{"compound": "Al2Ga2N3Sb", "space_group": "#6", "system": "-1.5% biaxial strain in the (001) plane", "method": "r²SCAN", "near-Fermi-level density of states (DOS, window half-width ≈ 0.2 eV) [states/eV per atom]": 0.083}
{"compound": "Ga6LaPd", "space_group": "#123", "method": "GGA-PBE", "near-Fermi-level density of states (DOS, window half-width ≈ 0.2 eV) [states/eV per atom]": 0.320}
{"compound": "N5NbTi3Zr", "space_group": "#107", "system": "-1.5% biaxial strain in the (001) plane", "method": "GGA-PBE", "near-Fermi-level density of states (DOS, window half-width ≈ 0.2 eV) [states/eV per atom]": 0.370, "strain energy [meV atom⁻¹]": 9.208, "mean in-plane normal stress in the tension-positive convention [GPa]": -9.989}
{"compound": "NaCl-type tungsten mononitride", "method": "rSCAN", "near-Fermi-level density of states (DOS, window half-width ≈ 0.2 eV) [states/eV per atom]": 0.634, "Fermi-surface average of v_F [10⁵ m/s]": 8.326, "energy relative to wurtzite [meV atom⁻¹]": 414.8}
{"compound": "CoFe3NiPt", "space_group": "#99", "method": "DFT-LDA", "remark": "doubtful", "near-Fermi-level density of states (DOS, window half-width ≈ 0.2 eV) [states/eV per atom]": 1.116}
{"compound": "AlInPSb", "space_group": "#160", "method": "GGA-PBEsol", "near-Fermi-level density of states (DOS, window half-width ≈ 0.2 eV) [states/eV per atom]": 0.079}
{"compound": "Cd2SbBr", "space_group": "R-3m", "method": "GGA-PBE", "near-Fermi-level density of states (DOS, window half-width ≈ 0.2 eV) [states/eV per atom]": 0.282, "Fermi-surface average of v_F [10⁵ m/s]": 6.879}
{"compound": "TiAl", "space_group": "P-6m2", "system": "-1% biaxial strain in the (0001) plane", "method": "DFT-LDA", "near-Fermi-level density of states (DOS, window half-width ≈ 0.2 eV) [states/eV per atom]": 1.129, "Fermi-surface average of v_F [10⁵ m/s]": 3.127, "mean in-plane normal stress in the tension-positive convention [GPa]": -2.292}